{"compound": "tetragonal Ba2PdAu", "space_group": "P4/mmm", "method": "DFT (r2SCAN)", "real part of the dielectric function at 633 nm": 3.8, "imaginary part of the dielectric function at 633 nm": 15}
{"compound": "trigonal CsAgHfBr6", "space_group": "P-31c", "method": "r2SCAN+rVV10", "average volume of cesium atoms by Bader partitioning [Å^3]": 39.6, "average volume of silver atoms by Bader partitioning [Å^3]": 20.1, "average volume of hafnium atoms by Bader partitioning [Å^3]": 12.5, "average volume of bromine atoms by Bader partitioning [Å^3]": 38.9}
{"compound": "orthorhombic DyNiSn", "space_group": "Pnma", "method": "DFT (r2SCAN)", "average volume of dysprosium atoms by Bader partitioning [Å^3]": 17.1, "average volume of nickel atoms by Bader partitioning [Å^3]": 18.1, "average volume of tin atoms by Bader partitioning [Å^3]": 25.0}
{"compound": "Mg3Ni2Sn3", "space_group": "Cmcm", "method": "DFT (r2SCAN)", "Ni 3d projected DOS at the Fermi level (states/eV per Ni atom)": 0.49, "Sn 5s projected DOS at the Fermi level (states/eV per Sn atom)": 0.048, "Sn 5p projected DOS at the Fermi level (states/eV per Sn atom)": 0.49}
{"compound": "monoclinic Gd4B4O11F2", "space_group": "C2/c", "method": "hybrid DFT (HSE06)", "theoretical electronic band gap [eV]": 7.09}
{"compound": "tetragonal SrPdSnGe2", "space_group": "I4mm", "method": "DFT (r2SCAN)", "interband contribution to ε2 at 3 eV": 16, "interband contribution to ε2 at 5 eV": 6.7}
{"compound": "orthorhombic TiNiRhAu", "space_group": "Pmmm", "method": "DFT (r2SCAN)", "electron occupation of the 3d subshell per titanium atom": 2.8, "Ti 3d-band center vs. EF (occupied states) [eV]": -3.12, "electron occupation of the 3d subshell per nickel atom": 8.9, "Ni 3d-band center vs. EF (occupied states) [eV]": -1.99, "electron occupation of the 4d subshell per rhodium atom": 8.4, "Rh 4d-band center vs. EF (occupied states) [eV]": -3.21}
{"compound": "monoclinic La8PtSn2", "space_group": "C2/m", "method": "DFT (r2SCAN)", "electron occupation of the 5s subshell per tin atom": 1.3, "Sn 5s-band center vs. EF (occupied states) [eV]": -7.19, "electron occupation of the 5p subshell per tin atom": 2.8, "Sn 5p-band center vs. EF (occupied states) [eV]": -1.96}
{"compound": "NdNiGe3", "space_group": "Cmmm", "method": "DFT (r2SCAN)", "11 component of the elastic stiffness tensor in Voigt notation [GPa]": 192, "12 component of the elastic stiffness tensor in Voigt notation [GPa]": 58.7, "13 component of the elastic stiffness tensor in Voigt notation [GPa]": 47.4, "22 component of the elastic stiffness tensor in Voigt notation [GPa]": 251, "23 component of the elastic stiffness tensor in Voigt notation [GPa]": 52.4, "33 component of the elastic stiffness tensor in Voigt notation [GPa]": 176}
{"compound": "trigonal RbMgPuBr6", "space_group": "P-31c", "method": "r2SCAN+rVV10 shifted to the HSE06 gap", "refractive index n (λ → ∞)": 1.68, "clamped-ion dielectric permittivity ε(∞)": 2.81, "n at 589 nm": 1.70, "birefringence in the long-wavelength limit": 0.030, "Δn at 589 nm": 0.034, "Abbe number (νd)": 44}
{"compound": "tetragonal Sc3FeRu2", "space_group": "P4/mmm", "method": "DFT (r2SCAN)", "cell volume per atom [Å³/atom]": 16.6}
{"compound": "monoclinic C7H6CdN4S2", "space_group": "P2_1/c", "method": "r2SCAN+rVV10", "Bader partial charge averaged over Cd sites [e]": 1.26, "Bader partial charge averaged over C sites [e]": 0.47, "Bader partial charge averaged over N sites [e]": -1.36, "Bader partial charge averaged over H sites [e]": 0.09, "Bader partial charge averaged over S sites [e]": 0.17}
{"compound": "tetragonal Ti4NbN4", "space_group": "I4/m", "method": "DFT (r2SCAN)", "interband contribution to ε2 at 3 eV": 9.4, "interband contribution to ε2 at 5 eV": 7.2}
{"compound": "rhombohedral RuPt2Au", "space_group": "R-3m", "method": "DFT (r2SCAN)", "interband ε2 averaged over 800–2500 nm": 79}
{"compound": "monoclinic Bi2O2S", "space_group": "C2/c", "method": "r2SCAN shifted to the HSE06 gap", "theoretical absorption onset relative to the band gap [eV]": 0.10, "optical absorption edge at 10 μm⁻¹ (direct transitions only) [eV]": 2.55, "589 nm absorption coefficient due to k-conserving transitions [per μm]": 0.00, "ideal solar cell efficiency η (thickness L = 0.5 μm, direct absorption) [%]": 16.5}
{"compound": "rhombohedral Y3Pd8Au", "space_group": "R3m", "method": "DFT (r2SCAN)", "density of states at the Fermi level with spin-orbit coupling [per eV per atom]": 0.49}
{"compound": "CsRb2NbTe4", "space_group": "I-42m", "method": "r2SCAN+rVV10", "theoretical smallest direct gap [eV]": 1.32, "theoretical band gap in the presence of spin-orbit coupling [eV]": 1.20}
{"compound": "cubic Ca6Mg2Ir", "space_group": "Fm-3m", "method": "DFT (r2SCAN)", "E_form [eV per atom]": -0.12}
{"compound": "orthorhombic ScZrP", "space_group": "Pnma", "method": "DFT (r2SCAN)", "magnitude of e²qQ/h at the Zr site [MHz]": 12.9, "highest nuclear quadrupole resonance frequency of zirconium [MHz]": 3.59, "Vzz at the P nucleus [×10²¹ V/m²]": 2.45, "(Vxx − Vyy)/Vzz at the P site": 0.46}
{"compound": "tetragonal ADA (NH6AsO4)", "method": "DFT (r2SCAN)", "magnitude of e²qQ/h at the As site [MHz]": 13.2, "highest nuclear quadrupole resonance frequency of arsenic [MHz]": 6.61, "Vzz at the O nucleus [×10²¹ V/m²]": 12.6, "(Vxx − Vyy)/Vzz at the O site": 0.50, "magnitude of e²qQ/h at the O site [MHz]": 7.78, "highest nuclear quadrupole resonance frequency of oxygen [MHz]": 2.23}
{"compound": "rhombohedral ordered Pt2Sn0.5Si0.5", "space_group": "R-3m", "method": "DFT (r2SCAN)", "density of states at the Fermi energy [per eV per atom]": 0.18}
{"compound": "rhombohedral Y2GeCl2", "space_group": "R-3m", "method": "r2SCAN+rVV10", "dNN(Y–Cl) [angstrom]": 2.81, "dNN(Y–Ge) [angstrom]": 2.85}
{"compound": "triclinic Ag3PuCl2F6", "space_group": "P-1", "method": "DFT (r2SCAN)", "density of states at the Fermi level with spin-orbit coupling [per eV per atom]": 0.34}
{"compound": "ScRu2Si", "space_group": "Cmcm", "method": "DFT (r2SCAN)", "reflectivity at 450 nm [%]": 49, "reflectivity at 550 nm [%]": 50, "reflectivity at 633 nm [%]": 49, "reflectivity at 650 nm [%]": 50}